First-principles data

Crystal, Symmetry, Theory, Result
Li3LuCl6, C2, "r²SCAN+U, at the ground state's structure", Ce(III) 5d level depth below E_C (est.) 1.63 eV
Sc5Zr5Ga6, Cm, r2SCAN meta-GGA, density 5.51 g/cm^3; cohesive energy E_c 4.68 eV atom⁻¹; total DOS at the Fermi energy 0.756 per eV per atom